r2SCAN meta-GGA run on Y8RhPd2 (C2/m, no. 12) finished: ΘCW = 35 K
r2SCAN meta-GGA run on K3Cu2InF9 (C2/m) finished: calculated E_gap = 0.00 eV
r2SCAN+rVV10 run on ordered W0.75Mo0.25Te0.5SeS0.5 (P3m1, no. 156) finished: volume = 21.1 A^3/atom
r2SCAN+rVV10 run on C14H12Cl2Cu2N6 (C2/c, no. 15) finished: mean Bader atomic volume of copper = 14.1 Å³, mean Bader atomic volume of carbon = 9.6 Å³, mean Bader atomic volume of nitrogen = 10.7 Å³, mean Bader atomic volume of hydrogen = 5.7 Å³, mean Bader atomic volume of chlorine = 31.0 Å³
r2SCAN+U run on GaAl2VO6 (R3, no. 146) finished: single-crystal elastic constant C11 = 426 GPa, single-crystal elastic constant C12 = 191 GPa, single-crystal elastic constant C13 = 133 GPa, single-crystal elastic constant C33 = 395 GPa, single-crystal elastic constant C44 = 106 GPa, single-crystal elastic constant C14 = 15.0 GPa
r2SCAN meta-GGA run on Pd2Ag3 (P4/mmm, no. 123) finished: DOS at the Fermi level = 0.22 per eV per atom
r2SCAN meta-GGA run on Zr4ZnO2 (Cmcm, no. 63) finished: mean Bader atomic volume of zirconium = 16.1 Å³, mean Bader atomic volume of zinc = 22.2 Å³, mean Bader atomic volume of oxygen = 10.9 Å³
r2SCAN meta-GGA run on BaMg4Zn9 (I4/mcm, no. 140) finished: volume = 18.3 A^3/atom